DFT results

At the PBEsol ΔSCF on r2SCAN+rVV10 geometries level, a surface N atom (bonded to H and 2 Hf, and to Cl of the adsorbate; level with the adsorbate-free surface's top heavy atom) beside reacted Cl2 (split into Cl (on Hf) and Cl (on N)) on aminated m-HfO2(001) with 3.8 bridging NH2/nm² and 3.8 bridging OH/nm² (coverage 0.95 per nm²) (remark: its lab check passed, but had no case like this; the surface is metastable, as it has a lower form; other products may be lower) shows a core-level N 1s binding energy (from the vacuum level of the adsorbate-free surface, calibrated to one measured line) of 403.19 eV.
According to DFT-HSE06, interstitial Sn in θ-Al2O3 (C2/m) (in the lowest form on its migration path) (remark: a rival form or path lies close; not checked against measurements) has a relaxation volume (charge 0) of 27.2 Å³.
At the BEEF-vdW on rev-vdW-DF2 geometries level, an ordered monolayer of the silanetriol C8H20O3Si (O-H* + R-Si(OH)3 → O-Si(OH)2R* + H2O, R = octyl) on hydroxylated rutile SnO2(110), with 4.7 terminal OH and 4.7 bridging OH per nm² (4.66 molecules per nm², 2 per cell) (remark: not checked against measurements; sensitive to the slab's thickness; the silanes aren't cross-linked) shows a reaction energy per molecule (from the uncoated surface and the gas, negative if favourable) of -0.24 eV.
According to r2SCAN+rVV10//rev-vdW-DF2, the reaction MoCpN(CO)* → MoCpN* + CO* on Mo(110) precovered with 10.7 O per nm² (1.12 nm² cell) (remark: the same calculation in rev-vdW-DF2 missed its lab check on clean surfaces' barriers; the layer has a lower arrangement that the search missed; the barrier may be far too high, as the path may not begin at the reactant's lowest pose; the layer rearranges into a higher form than its reference, and a lower one may exist; the clean surface was searched harder than the layer; it binds differently on the clean surface) has an energy of the transition state less that on the clean surface, both relative to the gas of 2.15 eV.
At the DFT-PBEsol level, transgranular (lattice) diffusion of Ag in fcc Ir (remark: the same calculation in r2SCAN missed its lab check) shows an activation energy including any defect formation of 4.41 eV.
At the LAK ΔSCF on r2SCAN geometries level, an O atom (of a hydroxyl; neighbours Ga at 1.85 Å (which has 4 O), Zn at 2.00 Å (4 O); H at 0.974 Å; 0.97 Å from the defect) at interstitial H (charge +1; as a hydroxyl; nearest metals Ga at 2.4 Å, Zn at 2.5 Å, Ga at 3.2 Å, Ga at 3.3 Å and In at 3.4 Å) in amorphous InGaZnO4 generated with a cooling rate of 270 K/ps (remark: a learned potential made the glass; without the cell's charged background, about 0.2 eV higher per unit of positive charge) shows a core-level O 1s binding-energy shift (relative to its element's mean in the defect-free film) of 2.23 eV.
At the r2SCAN+rVV10 level, a short-circuited Cr(001)/PbZr0.5Ti0.5O3(001)/Cr(001) capacitor with a tetragonal P4mm film (16 cation planes thick, ending in (Zr,Ti)O2 below and PbO above, ordered alloy, bcc Cr strained to fit the film, abrupt single-domain model, polarized away from the top interface, planes counted from the interface that the polarization points away from) (remark: not checked against measurements) shows an out-of-plane polar cation-anion offset in cation plane 13 of 0.48 Å, an out-of-plane polar cation-anion offset in cation plane 14 of 0.34 Å, an out-of-plane polar cation-anion offset in cation plane 15 of 0.49 Å and an out-of-plane polar cation-anion offset in cation plane 16 of 0.23 Å.
At the DFT-r2SCAN level, a Si vacancy near the Si3N4/Si(111) interface (4.6 Å into the Si from interface 1, at a site bonded to 4 Si, Fermi level at the VBM of Si, against Si) (remark: one site in one model; a nearby site is lower; a lower state of another sort isn't counted; not checked against measurements) shows a formation energy (charge +2) of 4.20 eV, a formation energy (charge +1) of 3.72 eV, a formation energy (charge 0) of 3.57 eV and a formation energy (charge -1) of 4.15 eV.
According to LAK on r2SCAN geometries, an O atom (bonded to 1 In and 2 Ga; 3.03 Å from the defect) at an O vacancy holding two H (charge 0; as two H on metals; the missing O was bonded to 3 Ga; nearest metals Ga at 1.6 Å, Ga at 2.1 Å, Ga at 2.4 Å, In at 3.3 Å and Ga at 3.4 Å) in amorphous In-Ga-O with In:Ga = 1:1 (remark: such values missed their lab check; a learned potential made the glass; includes a lasting rearrangement of the glass) has a quadrupole coupling C_Q of ¹⁷O of 4.62 MHz.
At the r2SCAN+rVV10 + harmonic transition-state theory on rescaled r2SCAN geometries and vibrations level, O hopping between interstitial positions in WN (Pm-3m) (at rest O takes a site of N and pushes that atom out, under 1 bar each of H2O and H2, as if the solution stayed dilute and no compound formed) (remark: not checked against measurements; the lowest interstitial has a host atom off its site, which may take a high barrier to reach; in the undisturbed crystal it would dissolve less, bind to vacancies much more strongly and perhaps move faster; one hop wasn't confirmed by a DFT saddle, so a barrier may be higher; a lower path may have been missed; reaching this path from the most stable site may cost more) shows a log10 of the permeability in atoms/(m s) (100 °C) of -59.2 and a log10 of the permeability in atoms/(m s) (400 °C) of -23.8.
According to optB88-vdW//rev-vdW-DF2, the surface reaction CH3CH(CH3)NCHCH3* → CH3CH(CH3)NCCH3* + H* over η2-CuAl(001) (Al/Cu termination, b < c < a setting) (remark: the same calculation in rev-vdW-DF2 missed its lab check) has an activation barrier from the adsorbed reactant of 0.44 eV and an energy of the transition state relative to the gas-phase reactant of -1.49 eV.
At the optB88-vdW//rev-vdW-DF2 level, Si3H8(ads) → SiH3SiHSiH3(ads) + H(ads) on NiSi2(111) (Si termination, Ni precoverage 15.6 nm⁻²) (1.15 nm² cell) (remark: the same calculation in rev-vdW-DF2 missed its lab check on clean surfaces' barriers; the barrier may be far too high, as the path may not begin at the reactant's lowest pose; the top lies below the separated reactants or products) shows an energy of the transition state relative to the gas-phase reactant of -2.45 eV.
At the ωB97X-D3(BJ) level, the transition state of the gas-phase protolysis YCp3 + HI → YCp2I + CpH (singlet path) shows a H-C distance (forming bond) of 1.68 Å and a H-C Mayer bond order (forming bond) of 0.19.
At the DFT-r2SCAN level, a Zn atom (bonded to 4 O; 3.43 Å from the defect) at an O vacancy (charge 0; the missing O was bonded to 4 Zn; nearest metals Zn at 1.6 Å, Zn at 1.7 Å, Zn at 1.8 Å, Zn at 2.4 Å and Zn at 3.4 Å) in amorphous In-Zn-O with In:Zn = 1:2 (remark: such values missed their lab check; a learned potential made the glass) shows a quadrupole coupling C_Q of ⁶⁷Zn of -23.6 MHz and a field-gradient asymmetry η of 0.33.
According to r2SCAN molecular dynamics, one impact of a neutral 5 eV O atom on restructured amorphous Si3N4 with fluorine and NH (incident along the normal, on a line that passes 1.77 Å from H 0.7 Å above the top and 1.30 Å from N at the top, slab at 0 K, depths below the host's highest atom, negative above it) (remark: one trajectory, not a mean; a learned potential made the glass) has a distance from the projectile to its nearest atom (at 1.2 fs) of 2.83 Å, a distance from the projectile to its nearest atom (at 9.2 fs) of 2.37 Å, a distance from the projectile to its nearest atom (at 17.2 fs) of 2.03 Å, a distance from the projectile to its nearest atom (at 25.3 fs) of 1.70 Å, a distance from the projectile to its nearest atom (at 33.5 fs) of 1.42 Å and a distance from the projectile to its nearest atom (at 41.9 fs) of 1.39 Å.
According to transition-state theory on PBEsol, an adsorbed Ti monomer at a type-B step (triangular microfacet) on Pd(111) (remark: the same calculation in r2SCAN+rVV10 missed its lab check on barriers; the adatom is metastable, as it's lower once it enters or rearranges the surface; the program warned about an electronic state) has a rate per path of descending the step by a hop (25 °C) of 8.6e-08 s⁻¹, a rate per path of descending the step by a hop (100 °C) of 0.00075 s⁻¹, a rate per path of descending the step by a hop (250 °C) of 23 s⁻¹ and a rate per path of descending the step by a hop (400 °C) of 7100 s⁻¹.